Simulation summary

[r²SCAN] triclinic Tm4B3C4 (P-1): density = 8.83 g/cm³, energy above competing phases = -14 meV/atom, states at Fermi level = 0.16 per eV per atom
[r²SCAN] orthorhombic BeB2N2 (Pnnm): density = 2.82 g/cm³, energy above competing phases = 614 meV/atom, cohesive energy = 5.69 eV/atom
[r²SCAN] orthorhombic Au2RuO5 (Imma): density = 8.34 g/cm³, energy above competing phases = 42 meV/atom, cohesive energy = 3.91 eV/atom
[r²SCAN] orthorhombic CaCuGe3 (Cmmm): density = 5.57 g/cm³, cohesive energy = 3.83 eV/atom, states at Fermi level = 0.28 per eV per atom
[r²SCAN] tetragonal BaCu4O5 (I4/mmm): density = 5.46 g/cm³, energy above competing phases = 235 meV/atom, cohesive energy = 4.16 eV/atom, states at Fermi level = 0.29 per eV per atom
[r²SCAN] cubic Sr3Sc2Si3O12 (Ia-3d): density = 4.23 g/cm³, energy above competing phases = 4 meV/atom, cohesive energy = 6.49 eV/atom
[r2SCAN+rVV10] chalcopyrite zinc germanium arsenide: density = 5.37 g/cm³, cohesive energy = 3.18 eV/atom [measured: density = 5.32 g/cm³ (chalcopyrite)]
[GGA-PBEsol] MnTi3N4 (Pm-3m): density = 5.79 g/cm³, energy above competing phases = 22 meV/atom, states at Fermi level = 0.39 per eV per atom